Computed values

| compound | system | functional | Ge-O distance at the transition state (a bond that the reaction forms) [Å] | O-H distance at the transition state (a bond that the reaction forms) [Å] | H-H distance at the transition state (a bond that the reaction forms) [Å] | O-H distance at the transition state (a bond that the reaction breaks, shorter of two) [Å] | O-H distance at the transition state (a bond that the reaction breaks, longer of two) [Å] | germanium–hydrogen separation in the transition state for the bond that breaks [Å] |
|---|---|---|---|---|---|---|---|---|
| slab of Ge(111) whose top-layer atoms are each capped with one H | etch step (*Ge)3GeH + H2O(g) + H2O(g) → (*Ge)3Ge(OH) + H2(g) + H2O(g) (H2O replacing H, with a second H2O as the proton's relay), lateral cell size: 1.25 nm² | r²SCAN+rVV10 | 1.96 | 1.13 | 1.08 | 1.17 | 1.30 | 1.83 |